Simulation summary

r2SCAN run on MgCd2S3 (magnesium cadmium sulfide) [No. 119], +1.5% strain applied along the [001] axis finished: lattice constant a = 4.086 Å, lattice constant c = 17.61 Å, density = 3.900 g/cm³, mean distance to the nearest neighbour = 2.500 Å, shortest distance from S to its first shell of neighbours = 2.455 Å, longest distance from S to its first shell of neighbours = 2.549 Å
r2SCAN run on BaTiN2 (barium titanium nitride) [No. 122], under 20 GPa pressure finished: lattice constant a = 5.659 Å, lattice constant c = 7.290 Å, density = 6.066 g/cm³, mean distance to the nearest neighbour = 2.059 Å, shortest distance from Ti to its first shell of neighbours = 1.870 Å, longest distance from Ti to its first shell of neighbours = 1.870 Å
r2SCAN run on Ca-Rh-Cu-Ga compound Ca2RhCuGa [No. 44], under 1.5 GPa pressure finished: volume = 20.1 Å³ per atom
PBEsol run on ScBiS2 (scandium bismuth sulfide) [No. 15], -0.8% strain applied along the [010] axis finished: volume = 23.8 Å³ per atom
MACE-MPA-0 (machine-learned potential) run on Gd3CuAg2O6 (gadolinium copper silver oxide) [No. 12] finished: transverse speed of sound in a polycrystal = 2.116 km/s, elastic Debye temperature = 274.7 K
EV93 run on CsBeCl3 (cesium beryllium chloride) [No. 36] finished: mean electronic relative permittivity = 2.457, long-wavelength refractive index (mean over directions) = 1.567
PBEsol run on Ba4AsBr4Cl [No. 71] (remark: doubtful) finished: hole mass (harmonic mean over directions) = 0.748 m_e
vdW-DF2 run on KNaPH [No. 156] finished: hole mass (harmonic mean over directions) = 1.050 m_e, shear modulus (Hill average) = 8.15 GPa, Young's modulus (Hill average) = 21.17 GPa, elastic constant C11 = 42.46 GPa, elastic constant C12 = 16.82 GPa
PET-OMAD-S (machine-learned potential) run on Cd2Hg2ZnS5 (cadmium mercury zinc sulfide) [No. 160], under biaxial strain of -0.75% in the (0001) plane finished: energy relative to the unstrained cell = 0.788 meV/atom, mean in-plane stress, positive in tension = -0.719 GPa
PBEsol run on BeZnGe2As4 [No. 82], +1% strain applied along the [110] axis (remark: without LO-TO splitting) finished: top optical phonon = 511 cm⁻¹
PET-OMat-S (machine-learned potential) run on caesium bromide [No. 194] finished: lowest optical phonon at the zone centre (negative if imaginary) = 34.70 cm⁻¹
BEEF-vdW run on SrCo2In2 [I4/mmm], on the lattice of SrIr2In2 finished: calculated band gap = 0.00 eV